DFT results

Th2N2ClF in R3m; r2SCAN (remark: doubtful: the cell and its end members may not have kept one structure); ΔE_mix vs. R-3m ThNF and R-3m ThNCl: 18.57 meV atom⁻¹
monoclinic Th4N4ClF3 in Cm; PBEsol (remark: doubtful: the cell and its end members may not have kept one structure); ΔE_mix vs. R-3m ThNF and R-3m ThNCl: 45.93 meV atom⁻¹